Computed values

GaSb:Si (F-43m, N_Si = 2.7×10²⁰ cm⁻³, 1.56% of Ga sites) (periodic array of neutral dopants, at the undoped r2SCAN+rVV10 lattice, no spin-orbit coupling) was studied in TASK on r2SCAN geometries (remark: not checked against measurements), where its conduction band edge shift ΔEc on doping (lowest split level) equals -0.100 eV, its unfolding weight of the lowest-energy CBM sublevel equals 81 %, its change in energy on doping of the second-lowest level arising from the conduction band edge splitting equals 0.110 eV and its spectral weight of the second-lowest level of the split conduction band edge equals 16 %.
Within r2SCAN on HSE06 geometries, a defect pair of W substituting for Hf and an O vacancy in monoclinic hafnia [P21/c] (charge +1, spin 1/2, on the O site with 4 Hf at a mean 2.20 Å, about C1 symmetry, nucleus: Hf with 7 O at 2.04 to 2.23 Å, 3.38 Å from the atom with the most spin) (remark: hardly checked against measurements for such a metal; the isotropic part lacks core polarization) is found to have a ¹⁷⁷Hf isotropic hyperfine parameter a_iso of 23.3 MHz and a ¹⁷⁷Hf dipolar HFC A_dip (A∥ = A_iso + 2A_dip) of 0.51 MHz.
Within PBE0-D3(BJ)/SMD//B3LYP-D4, the aqueous cleavage of the B-O bond of BF2-OSi(OH)3 (a cluster model of borosilicate glass) by water (helped by NH3) (3 further explicit waters, etchant at 1 mol/L, associative path) (remark: this method missed its lab check; the change with temperature is unreliable; rough, as its top isn't a saddle) is found to have a decadic logarithm of the Eyring–Polanyi rate per bond in s⁻¹ at 80 °C with etchant at 1 mol dm⁻³ of 1.1.
the oxidative attack of aqueous H2O2, together with HF, on the Si–Ge bond of the SiGe model cluster SiH(GeH3)2-GeH3 (3 further explicit waters, etchant at 1 mol/L, its parts already together, multistep oxidation) was studied in ωB97M-V/SMD//B3LYP-D4 (remark: this method missed its lab check; the change with temperature is unreliable; ωB97M-V's barriers for Ge and SiGe are far above those from measured etch rates), where its Gibbs energy of activation at 80 °C taken as the largest increase from the reactants or any preceding minimum equals 148.6 kJ mol⁻¹ and its lg(k/s⁻¹) per bond from Eyring theory at 80 °C and c(preassociated etchant) = 1 mol/L equals -9.1.